DFT results

When LiLuS2 (space group R-3m) (-4.5% (0001) biaxial strain) is calculated with PET-OMat-S (machine-learned potential), the volume is 18.2 Å3/atom.
When ordered GaSb0.25As0.75 (space group P63mc) is calculated with HSE06, the E_form is -0.39 eV atom⁻¹.
We ran r²SCAN on WAu2 (space group P6/mmm) and found that its bulk modulus is 227 GPa.
We ran GGA-PBEsol on Fe2Co2Ga (space group R-3m) and found that its density of states N(E) averaged over approximately E_F ± 0.2 eV is 0.574 states/eV per atom, its spin polarization near the Fermi level is -25.04 %, its largest on-site spin moment is 2.423 μ_B, its magnetocrystalline anisotropy energy E_MCA (positive favors an easy axis) is 0.100 meV atom⁻¹, its magnetocrystalline anisotropy energy per unit volume (positive values favor an easy axis) is 1.429 MJ/m³ and its orbital contribution to the magnetic moment of the most magnetic element is 0.053 μ_B.
When LiAg2PCl6 (space group R3) (biaxially strained by -3% in the (0001) plane, cell otherwise fixed) is calculated with HSE06+D3, the computed bandgap energy is 4.44 eV.
We ran rev-vdW-DF2 on MoSn3S8 (space group P3m1) and found that its lattice parameter a is 3.582 Å, its c-axis lattice parameter is 23.52 Å, its mass density is 4.500 g/cc and its mean nearest-neighbour (NN) spacing is 2.546 Å.
We ran GGA-PBEsol on ordered Zn0.5Mg0.5Se (space group Pmc21) and found that its electron band mass is 0.14 m0.
We ran GGA-PBEsol on chalcopyrite MgSiAs2 (space group I-42d) (biaxially strained by -4.5% in the (100) plane, cell otherwise fixed) and found that its median photon energy hν for optical transitions is 4.157 eV, its elastic strain energy is 45.01 meV atom⁻¹ and its direction-averaged in-plane stress σ_ip (positive for tension) is -7.416 GPa.
We ran GGA-PBEsol on RbF (space group Fm-3m) (in the CsF lattice) and found that its mean nearest-neighbour (NN) spacing is 2.974 Å and its mean distance d_avg of the 6 nearest atoms from the Rb site is 2.974 Å.
When RbCl3 (space group R-3m) is calculated with DD-r²SCANH, the computed direct band gap is 6.316 eV.
We ran GGA-PBEsol on KH3NBr (space group P21) and found that its average K-site bond length (first coordination sphere) is 2.776 Å.
When SnVF5 (space group Immm) (FM spin arrangement) is calculated with r²SCAN (remark: doubtful: differences from other cells or methods may come from unequal k-meshes, smearings or other settings), the largest on-site spin moment is 1.623 μ_B.
When A15 Cr3Ru is calculated with HSE06, the density of states N(E) averaged over approximately E_F ± 0.2 eV is 1.030 states/eV per atom, the shear modulus (VRH average) is 110.8 GPa, the VRH-averaged elastic modulus E is 295.0 GPa, the elastic modulus C11 is 492.9 GPa, the elastic modulus C12 is 192.2 GPa and the elastic modulus C44 is 90.11 GPa.
When Hg4P6N12O (space group I-43m) is calculated with PET-OMat-S (machine-learned potential), the volume is 13.3 Å3/atom.
When Sr3MoSe6 (space group C2/m) is calculated with r²SCAN, the mass density is 4.672 g/cc, the mean nearest-neighbour (NN) spacing is 2.704 Å, the lattice parameter a is 13.75 Å, the b-axis lattice constant is 6.296 Å, the c-axis lattice parameter is 8.713 Å and the lattice angle β of the conventional cell is 128.3 deg.
When In2Hf2O7 (space group C2/m) is calculated with GGA-PBEsol, the electron band mass is 0.46 m0.
We ran HSE06 on SmHO2 (space group P21/m) and found that its net magnetic moment μ is 1.25 μ_B/atom.
We ran HSE06 on ThSe2 (space group P4/nmm) (remark: doubtful) and found that its computed bandgap energy is 0.60 eV.
We ran GGA-PBEsol on K2LaNb5O15 (space group P4/mbm) (-3.6% biaxial strain in the (001) plane, other dimensions held) and found that its lowest q = 0 optical phonon frequency ν_opt (minus sign if imaginary) is -197.5 1/cm, its average ε_∞ is 5.989, its polarization-averaged long-wavelength refractive index is 2.447 and its Δn (n_e − n_o) is 0.094.
When ZrAu4 (space group I4/m) is calculated with rev-vdW-DF2, the volume is 18.1 Å3/atom.
We ran HSE06 on AuAgCl6 (space group P312) (+0.75% (0001) biaxial strain) and found that its lattice strain Δd/d_0 of the (0001) planes is -0.561 %.
When SrMgCdSi2 (space group P42/mmc) is calculated with GGA-PBEsol (remark: without LO-TO splitting), the ω_max(Γ) is 391 1/cm.
When MnRuCl6 (space group C2/m) is calculated with LDA, the density of states N(E) averaged over approximately E_F ± 0.2 eV is 0.750 states/eV per atom, the spin polarization near the Fermi level is -18.27 % and the largest on-site spin moment is 4.234 μ_B.
We ran r²SCAN-L on RePt5 (space group P-62m) and found that its density of states N(E) averaged over approximately E_F ± 0.2 eV is 1.284 states/eV per atom.
We ran r²SCAN on Ti5Mo4Co (space group P4/mmm) and found that its volume is 15.2 Å3/atom.
When Nb7C2N5 (space group Immm) (-2% (010) biaxial strain) is calculated with GGA-PBEsol, the density of states N(E) averaged over approximately E_F ± 0.4 eV is 0.432 states/eV per atom, the elastic strain energy is 20.58 meV atom⁻¹ and the direction-averaged in-plane stress σ_ip (positive for tension) is -16.08 GPa.
We ran HSE06 on Ba2Ca4TiO8 (space group I4/mmm) (in the Ba2Sr4TiO8 lattice) and found that its strong-absorption edge at α = 10 × 10⁴ cm⁻¹ is 4.643 eV, its spectral reflectance at 589 nm is 10.04 %, its index of refraction at 589 nm is 1.928, its imaginary part of the refractive index at 589 nm is 0.000, its index of refraction at 193 nm is 2.066 and its imaginary part of the refractive index at 193 nm is 0.525.
We ran r²SCAN on BaPbNCl (space group Pmm2) (at 1.5 gigapascals) and found that its density of states N(E) averaged over approximately E_F ± 0.2 eV is 0.237 states/eV per atom and its ⟨v_F⟩ is 3.887 10⁵ m/s.
We ran SevenNet-0 (machine-learned potential) on Pb3TeSeI2 (space group Cm) and found that its shear modulus (VRH average) is 7.00 GPa, its VRH-averaged elastic modulus E is 17.09 GPa, its Hill-averaged Poisson ratio is 0.221, its longitudinal wave velocity of the polycrystalline aggregate is 1.753 km/s, its polycrystalline shear wave velocity is 1.050 km/s and its elastic-constant Debye temperature T_D is 100.8 K.
When Cr3Nb7 (space group C2/m) is calculated with SevenNet-l3i5 (machine-learned potential) (remark: doubtful: it relaxed to a cell whose proportions differ from the given one's by over 8%), the bulk modulus is 170 GPa.
We ran TPSS on Ag2NiAu (space group P4/mmm) (at 3 gigapascals) and found that its ⟨v_F⟩ is 4.691 10⁵ m/s.
When NbSnPtS6 (space group P3m1) (at 1 GPa) is calculated with TM, the computed bandgap energy is 0.00 eV.